When Sn6O (P-31m) is calculated with LDA (VWN), the DOS within ~0.2 eV of EF is 0.546 states/eV per atom. We ran PBEsol on In2Ba6NF (Fm-3m) and found that its DOS within ~0.2 eV of EF is 0.914 states/eV per atom. When Si2CGe (Pm) is calculated with PBE+D3, the DOS within ~0.2 eV of EF is 0.068 states/eV per atom. When ZnGaCu (Pmmm) is calculated with PBEsol, the DOS within ~0.2 eV of EF is 0.288 states/eV per atom and the mean carrier speed at the Fermi energy is 10.75 10⁵ m/s. We ran LDA on eta2-CuAl (C2/m) (-0.8% uniaxial strain along [100]) and found that its DOS within ~0.2 eV of EF is 0.204 states/eV per atom. When NbBiSe4 (P2/m) (+3% biaxial strain in the (100) plane) is calculated with PBE+D3(BJ), the DOS within ~0.2 eV of EF is 0.216 states/eV per atom, the E(ε) − E(0) is 14.86 meV atom⁻¹ and the average of the two in-plane principal stresses (tension taken as positive) is 3.143 GPa. We ran PBEsol on AlPt3 (I4/mcm) and found that its DOS within ~0.2 eV of EF is 0.491 states/eV per atom and its energy per atom referenced to the P4/mbm structure is 1.61 meV atom⁻¹. We ran LDA on In4PAs3 (Cmmm) and found that its DOS within ~0.2 eV of EF is 0.583 states/eV per atom. We ran PBEsol on Rb2Zn3GeAs4 (C222) (+2% biaxial strain in the (001) plane, other dimensions held) (remark: doubtful) and found that its DOS within ~0.2 eV of EF is 0.129 states/eV per atom. When InGa3Te4 (P3m1) (+2% biaxial strain in the (0001) plane) is calculated with PBE+D3(BJ), the DOS within ~0.2 eV of EF is 0.022 states/eV per atom, the E(ε) − E(0) is 5.662 meV atom⁻¹ and the average of the two in-plane principal stresses (tension taken as positive) is 1.438 GPa. We ran PBEsol on CoNi2Si6 (P-3m1) (-4.5% biaxial strain in the (0001) plane, other dimensions held) and found that its DOS within ~0.2 eV of EF is 0.117 states/eV per atom, its E(ε) − E(0) is 80.95 meV atom⁻¹ and its average of the two in-plane principal stresses (tension taken as positive) is -25.27 GPa. When Pb2GaY2As (Amm2) is calculated with r²SCAN, the DOS within ~0.2 eV of EF is 0.369 states/eV per atom. When TaWTiC3 (P3m1) (-1.5% biaxial strain in the (0001) plane) is calculated with LDA, the DOS within ~0.2 eV of EF is 0.344 states/eV per atom. When NaCl-type scandium monobismuthide is calculated with PBEsol, the DOS within ~0.2 eV of EF is 0.197 states/eV per atom and the mean carrier speed at the Fermi energy is 6.478 10⁵ m/s. When TaHf2Y (Pmm2) (-2.4% biaxial strain in the (001) plane, other dimensions held) is calculated with LDA, the DOS within ~0.2 eV of EF is 1.040 states/eV per atom. We ran PBE+D3 on SnAg3 (P-6m2) (at 7.5 GPa) and found that its DOS within ~0.2 eV of EF is 0.256 states/eV per atom and its mean carrier speed at the Fermi energy is 12.85 10⁵ m/s. When Bi2InAg (P-6m2) is calculated with r²SCAN (remark: doubtful), the DOS within ~0.2 eV of EF is 0.535 states/eV per atom. We ran r²SCAN on TaHf2S5Se (Cm) (+3% biaxial strain in the (001) plane) and found that its DOS within ~0.2 eV of EF is 0.307 states/eV per atom. When Mg5Li3 (P3m1) is calculated with WC, the DOS within ~0.2 eV of EF is 0.415 states/eV per atom. When Al2NiCo (Pm) (+1.6% biaxial strain in the (001) plane) is calculated with LAK, the DOS within ~0.2 eV of EF is 0.535 states/eV per atom, the spin polarisation of the electronic states near the Fermi level is -31.88 % and the largest local magnetic moment (spin contribution) is 1.406 μB. We ran PBEsol on AlNi2Sb (P4mm) (-1.5% biaxial strain in the (100) plane) and found that its DOS within ~0.2 eV of EF is 0.420 states/eV per atom and its mean carrier speed at the Fermi energy is 4.749 10⁵ m/s. When Pd3Co (phase not stated) at ambient pressure is measured, the ordered moment is 1.92 μB (for Co, neutron diffraction). We ran WC on Pd3Co (Pm-3m) (at 4 GPa) and found that its DOS within ~0.2 eV of EF is 1.506 states/eV per atom, its mean carrier speed at the Fermi energy is 2.619 10⁵ m/s, its spin polarisation of the electronic states near the Fermi level is -62.80 % and its largest local magnetic moment (spin contribution) is 2.008 μB. When Ir2MoTa (P4/mmm) is calculated with PBE, the DOS within ~0.2 eV of EF is 0.691 states/eV per atom and the mean carrier speed at the Fermi energy is 5.823 10⁵ m/s. When SnCdS3 (R3m) (+3% uniaxial strain along [1-100]) is calculated with PBE+D3, the DOS within ~0.2 eV of EF is 0.218 states/eV per atom.